Computed values

Task: estimate the DFT-HSE06 result for interstitial H (charge 0; as H on metal; nearest metals Ga at 2.1 Å, Ga at 2.1 Å, Ga at 2.6 Å, Ga at 3.0 Å and Ga at 3.1 Å) in a-InGaO (In:Ga = 1:5) (remark: not checked against measurements; a learned potential made the glass).
Answer: energy relative to the average of the two neighboring charge states, positive if this configuration is never stable, with only the hydride counted at -1 2.07 eV

Q: What does ωB97M-V on a saddle from the learned potential OrbMol-v2 give for ZrF4 + Si2Cl6 → Zr(SiCl3)F3 + SiCl3F (silylation, gas phase) (remark: not checked against measurements; DFT didn't confirm this saddle)?
A: The Eel(TS) − ΣE_el(isolated reactants) for the singlet path is 144.2 kJ mol⁻¹.

Q: What does DFT-HSE06 give for a pair made of a substitutional C impurity at the O site and a substitutional W impurity at the Hf site in baddeleyite-type hafnium oxide (charge -1, spin 1/2, on the O site with 4 Hf at a mean 2.20 Å, about C1 symmetry, nucleus: O with 3 Hf at 2.06 to 2.10 Å and 1 W at 2.71 Å, 2.71 Å from the atom with the most spin)?
A: The integrated p spin density inside the atomic PAW sphere is 0.017 electrons.

Q: What does r2SCAN ΔSCF on r2SCAN+rVV10 geometries give for a surface Y atom (bonded to 5 O, and to O of the adsorbate; 1.5 Å below the adsorbate-free surface's top heavy atom) beside reacted acetylacetone (enol) (split into C5H7O2 (on Y) and H (on O)) on OH-terminated bixbyite Y2O3(111) with a bridging OH density of 3.1 nm⁻² (coverage 0.52 per nm²) (remark: its lab check passed, but had no case like this; other products may be lower; less sure for a transition metal in a compound)?
A: The XPS chemical shift of Y 3d5/2 from the substrate component is 0.41 eV, the Y 3d5/2 XPS shift due to initial-state effects, measured from the substrate's own peak is 0.44 eV and the Y 3d5/2 XPS shift due to final-state effects, measured from the substrate's own peak is -0.03 eV.

Task: estimate the DFT-HSE06 result for a substitutional Gd impurity at the Si site in alpha-silicon nitride (on the 6c site with 4 N neighbours at a mean 1.74 Å).
Answer: dNN(Gd–N) at q = -3 2.14 Å and off-center distance of the Gd dopant, charge state -3 0.36 Å

Q: What does PBEsol on HSE06 geometries give for a substitutional Sc impurity at the La site in A-lanthanum oxide (charge -1, spin 1/2, about Cs symmetry, nucleus: La with 7 O at 2.34 to 2.84 Å, with the most spin) (remark: hardly checked against measurements for such a metal; the cell is far too small for this state; the orbital term is left out, and may be large; the isotropic part lacks core polarization)?
A: The ¹³⁹La Fermi contact hyperfine coupling is 16.4 MHz and the ¹³⁹La dipolar hyperfine term A_dip (A∥ = A_iso + 2A_dip) is 5.23 MHz.

Task: estimate the r2SCAN+rVV10 result for initially bare α-quartz SiO2(0001), closed by siloxane bridges, after replacing 7.0 O per nm² by S (1.44 nm² cell).
Answer: valence band maximum of the slab's upper half relative to vacuum -6.58 eV and conduction band minimum of the slab's upper half relative to vacuum -2.54 eV

Task: estimate the optB88-vdW//rev-vdW-DF2 result for the reaction Hf(CH3O)(MeCp)2(CH3)(NH)* → Hf(CH3O)(MeCp)2(CH3)* + NH* on Hf/N-terminated HfN(100) (remark: this method puts whole depositions too far uphill).
Answer: reaction energy relative to isolated adsorbed species, without coadsorbate interactions 0.30 eV

Q: What does RPBE//rev-vdW-DF2 give for the reaction Sc(N(CH3)2)3* → Sc(CH3NCH2)(N(CH3)2)2* + H* on Al/Sc-terminated Al3Sc(111) precovered with 5.4 C2H5 per nm² (2.03 nm² cell) (remark: the barrier may be too high, as the path starts above the reactants' lowest state; it binds differently on the clean surface)?
A: The ΔETS relative to the clean surface (gas-phase reference for both) is 2.09 eV.

Task: estimate the harmonic transition-state theory on r2SCAN+rVV10//rev-vdW-DF2 result for the reaction Ru(CH2CHCHCH2)(PhEt)* → Ru(CH2CHCHCH)(PhEt)* + H* on Ru(0001) (PhEt: ethylbenzene) (remark: the same calculation in rev-vdW-DF2 missed its lab check on barriers; a bond is so stretched that an adsorbate may be little more than its pieces).
Answer: log10(k1/s⁻¹), forward step, T = 200 °C 9.1, log10(k1/s⁻¹), forward step, T = 300 °C 9.7 and log10(k1/s⁻¹), forward step, T = 400 °C 10.1

Q: What does DFT-r2SCAN give for Mg diffusing by the vacancy mechanism in hexagonal tantalum nitride [No. 189] (on Ta's site, paired with a vacancy of Ta) (remark: not checked against measurements; activation energies built on it missed their lab check)?
A: The activation energy for migration within the (001) plane is 3.94 eV, the upper bound on the migration barrier for three-dimensional diffusion is 4.16 eV and the E_saddle,max (solute hops) − E_min (solute–vacancy pair) is 1.61 eV.

Task: estimate the rev-vdW-DF2 result for the reaction Al(CH3)Cl2* → AlCl2* + CH3* on Al/Cu-terminated θ-CuAl2(101) (remark: this method puts whole depositions too far uphill).
Answer: reaction energy relative to isolated adsorbed species, without coadsorbate interactions 0.22 eV

Task: estimate the r2SCAN+rVV10 result for Pd_2 on clean Ge(100)-p(2×2) with buckled dimers (lowest form found, including any reaction with the surface) (remark: an atom lies within the surface; the lowest form lies wholly beneath the top layer; it reacts with the surface, and a lower structure may well be missing).
Answer: minimum Pd-Pd interatomic distance in the cluster 2.83 Å, minimum distance to surface Ge atoms 2.45 Å, qB(cluster) -0.72 e, μ_spin(cluster), Hirshfeld 0.0 μ_B and binding energy of the cluster to the surface, relative to the free cluster in the same frozen geometry (positive if bound) 7.52 eV

Task: estimate the TASK result for a Zn vacancy near the interface of amorphous Al2O3 on ZnO(11-20) (2.3 Å into the ZnO from interface 1) (remark: one site in one model; a metastable level in HSE06; the same calculation in HSE06 missed its lab check).
Answer: +1/0 CTL relative to the ZnO VBM 0.31 eV

Task: estimate the HSE06-D3//r2SCAN+rVV10 result for CO2 adsorbed on hydroxylated β-Ga2O3(010), with 5.8 terminal OH and 5.8 bridging OH per nm² (coverage 0.73 per nm², intact) (remark: not checked against measurements).
Answer: binding energy to the surface (negative if bound) -0.32 eV

Q: What does r2SCAN+rVV10 give for rutile TiO2 with 4 interstitial H and 1 Ti vacancy in 16 formula units (lowest arrangement found, stress-free, space group P1, the ideal rutile cell's axes a ≤ b) (remark: not checked against measurements; the rutile cell can't hold a distortion that may lower it; the cell is polar, so this may be a frozen ferroelectric's response; undoped rutile TiO2 comes out much too soft; includes local shifts around the defects)?
A: The ionic dipole moment per unit volume from formal charges is 6.9 μC/cm2.

Q: What does ωB97M-V/C-PCM//B3LYP-D4 give for the aqueous reaction Si(NH2)3-NH2 + HF2⁻ (Si–N scission, SiN_x cluster model) (1 further explicit water, etchant at 1 mol/L, associative path) (remark: this method missed its lab check; with so few waters the separated reactants lie too high, so the etchant seems too reactive)?
A: The Gibbs energy change ΔG for forming the prereaction complex from the separated reactants at 25 °C is 28.1 kJ mol⁻¹, the ΔG_TS1 relative to the sum of the isolated reactants (Si–F bond making, T = 25 °C) is 66.7 kJ mol⁻¹, the free energy ΔG of the reaction intermediate referenced to infinitely separated reactants (adduct, 25 °C) is 2.7 kJ mol⁻¹, the G(TS2) − G(separated reactants) for the Si–N bond-breaking step at 25 °C is 23.3 kJ mol⁻¹ and the Gibbs free energy change from the separated reactants to the product complex at 25 °C is -34.7 kJ mol⁻¹.

Task: estimate the DFT-r2SCAN result for a pair made of a substitutional Se atom and a substitutional Se atom in diamond cubic silicon [No. 227] (in its lowest form at each charge).
Answer: donor level (+/0) above Ev 0.66 eV, rate of change with pressure of ET − EV for the (+1/0) level -11 meV/GPa and pressure coefficient of the (+1/0) transition level relative to the conduction band, as depth below the CBM -7 meV/GPa

Task: estimate the DFT-HSE06 result for a substitutional Tc impurity at the Zr site in baddeleyite (zirconia) (charge -3, spin 1, about C1 symmetry, nucleus: O with 3 Zr at 2.06 to 2.16 Å, 2.96 Å from the atom with the most spin) (remark: this charge is never the stable one; the ground state is unsure).
Answer: isotropic hyperfine interaction with the oxygen-17 nucleus -12.3 MHz, anisotropic ¹⁷O hyperfine coupling constant b (A∥ = a + 2b) -2.03 MHz, ¹⁷O quadrupolar coupling constant CQ -0.45 MHz, nuclear quadrupole coupling asymmetry η 0.18, spin-up minus spin-down electron count in the atom's Voronoi cell 0.037 electrons and integrated s spin density inside the atomic PAW sphere 0.003 electrons

Q: What does RPBE//rev-vdW-DF2 give for HCOOH(ads) → CHOH(ads) + O(ads) on Ir(111) at a CO precoverage of 7.8 nm⁻² (1.03 nm² cell) (remark: the barrier may be too high, as the path starts above the reactants' lowest state; the layer rearranges into a higher form than its reference, and a lower one may exist)?
A: The energy of the activated complex relative to the reactant in the gas phase is 2.40 eV and the ΔETS relative to the clean surface (gas-phase reference for both) is 1.30 eV.

Task: estimate the HISS result for a substitutional Be impurity at the Si site in 3C-silicon carbide (net spin 2 μB at charge 0 and 1 μB at charge -1) (remark: the spin is unsure; the carrier changes its orbital on the way; such barriers missed their lab check, and real ones can be far lower).
Answer: nonradiative electron capture barrier in the Marcus approximation, charge state 0 before capture 0.80 eV and Marcus activation energy for hole capture by the defect in charge state -1 0.00 eV

Task: estimate the HSE06+D3(BJ)//r2SCAN+rVV10 result for a 6-atom Fe cluster on bare rutile TiO2(110) (lowest form found, unreacted with the surface) (remark: the same calculation in r2SCAN+rVV10 missed its lab check; the program warned about an electronic state; depends on the slab's thickness).
Answer: energy released per atom when isolated adatoms aggregate into the cluster (positive if exothermic) 0.39 eV, cluster binding energy per atom with respect to atoms in vacuum (> 0 if bound) 2.45 eV and energy to split into supported clusters of 4 and 2 atoms 0.30 eV

Q: What does optB88-vdW//rev-vdW-DF2 give for MoO2I2 adsorbed on Mo(321) precovered with 5.4 Al per nm² (1.11 nm² cell) (remark: the same calculation in rev-vdW-DF2 missed its lab check on clean surfaces; it may split as it lands; the clean surface was searched harder than the layer)?
A: The adsorption energy penalty vs. the clean surface (positive = weaker binding) is 1.00 eV.

Task: estimate the B3LYP-D4/C-PCM result for the first intermediate in the aqueous cleavage of the Sn-O bond of SnF3-OSi(OH)3 (a cluster model of a silicate of Sn) by F⁻ (3 further explicit waters, etchant at 1 mol/L, a path on which the metal first binds the new group; at this point: with the bond whole and a new group other than water on the metal).
Answer: Sn–O(leaving group) distance 2.004 Å

Task: estimate the rev-vdW-DF2 result for Co(CH2CHCH2)(CO)3(ads) → Co(CH2CHCH2)(CO)2(ads) + CO(ads) on CoSi2(111) (Si termination, Si precoverage 16.1 nm⁻²) (1.49 nm² cell) (remark: this method missed its lab check on clean surfaces' barriers; the barrier may be too high, as the path starts above the reactants' lowest state; only an estimate, as no saddle converged).
Answer: activation barrier relative to the adsorbed reactant 0.90 eV and energy of the activated complex relative to the reactant in the gas phase -0.06 eV

Task: estimate the ωB97M-V//ωB97X-D3(BJ) result for the metathesis reaction MoO2Br2 + TiCl4 → MoO2BrCl + TiBrCl3 in the gas phase.
Answer: Eckart tunnelling factor κ at 100 °C for the highest TS 1, Eckart tunnelling factor κ at 200 °C for the highest TS 1, Eckart tunnelling factor κ at 300 °C for the highest TS 1 and Eckart tunnelling factor κ at 400 °C for the highest TS 1

Task: estimate the DFT-HSE06 result for a Ni interstitial defect in alpha-alumina [No. 167] (charge +2, spin 1, about S6 symmetry, nucleus: Al with 6 O at 1.81 to 2.08 Å, 2.83 Å from the atom with the most spin, mean of 6 alike).
Answer: spin-up minus spin-down electron count in the atom's Voronoi cell -0.001 electrons

Q: What does CCSD(T)//ωB97X-D3(BJ) give for the gas-phase dissociation TeMe(NiPr2) → TeMe + NiPr2 (remark: not checked against measurements)?
A: The bond dissociation energy at 0 K is 1.72 eV.

Task: estimate the r2SCAN+rVV10 result for the reaction Ga(CH3)3(g) + NH2* → NH(Ga(CH3)2)* + CH4(g) (exchange with a surface group; the two bonds swap partners) at a surface Ga atom on otherwise clean GaN(10-10) surface (a neighbouring N bears H, 1.32 nm² cell) (remark: not checked against measurements; a higher saddle may lie on the way; the saddle covers only a later part of the step; the saddle covers only part of the step).
Answer: Ea,rev (from adsorbed products) 0.33 eV

Task: estimate the transition-state theory on r2SCAN+rVV10 with RPBE's prefactor result for a single Nb adatom at a close-packed step of fcc Co(100) (remark: this method missed its lab check on barriers; the adatom is metastable, as it's lower once it enters or rearranges the surface; the prefactor is assumed, and may be tenfold off).
Answer: rate constant k(25 °C) per path for descent of the step by the exchange mechanism 50000 s⁻¹, rate constant k(100 °C) per path for descent of the step by the exchange mechanism 1.7e+06 s⁻¹, rate constant k(250 °C) per path for descent of the step by the exchange mechanism 8.8e+07 s⁻¹ and rate constant k(400 °C) per path for descent of the step by the exchange mechanism 8e+08 s⁻¹

Q: What does harmonic transition-state theory on RPBE//rev-vdW-DF2 give for the reaction Ti(N(CH3)2)4* → Ti(CH3NCH2)(N(CH3)2)3* + H* on Si-terminated C54-TiSi2(111) precovered with 5.5 I per nm² (1.82 nm² cell) (remark: the barrier may be too high, as the path starts above the reactants' lowest state; any barrier to entering the layer is left out; may be too fast, as any rise to the separated fragments isn't counted)?
A: The log10 of the reactive sticking coefficient at 300 °C, neglecting site blocking by the layer is -22.7.

Q: What does r2SCAN+rVV10 on rev-vdW-DF2 geometries give for an ordered monolayer of the phosphonic acid C2H7O3P (R-PO(OH)2 → RPO3H* + ½ H2, R = ethyl) on bare (110)-oriented RuAl surface (3.19 molecules per nm², 2 per cell) (remark: not checked against measurements; r2SCAN+rVV10's magnetism here may be an artefact)?
A: The energy change per molecule on reaction of the gas with the uncoated surface (negative if energy is released) is -2.18 eV and the Φ_bare is 4.82 eV.